| Crystal | Symmetry | Case | Theory | Remark | Suppression of the phonon thermal conductivity at 300 K [%] | Increase in inverse thermal conductivity at 300 K [m K/kW] |
|---|---|---|---|---|---|---|
| 4H-silicon carbide | P6<sub>3</sub>mc, No. 186 | vacant Si lattice site, polytype 4H, cubic (k) Si site, charge state +2, N<sub>def</sub> = 1E20 cm^-3, direction-averaged, carrier scattering of phonons omitted | HSE06 (partly with r2SCAN force constants) + T-matrix and Boltzmann transport | the same calculation in r2SCAN missed its lab check on dopants that give free carriers; the defect's scattering is probably a little low; the change in the bonds probably reaches beyond the atoms calculated; rough, as its electronic state depends on the k-points; a lower structure may have been missed; this charge state may not be the stable one | 70 | 5.0 |